Calculated properties

compound & space group & functional & remark & bulk/shear modulus ratio & longitudinal sound velocity [km s⁻¹] & shear-wave speed c_s [km s⁻¹] & mean sound velocity v_m [km s⁻¹] & characteristic Debye temperature Θ [K] & κ_ph,min [W/mK] \\
\hline
TbS2 & P4/nmm & DFT-r2SCAN & metallic, and in good metals electrons carry most of the heat & 2.04 & 5.13 & 2.79 & 3.12 & 342 & 0.81 \\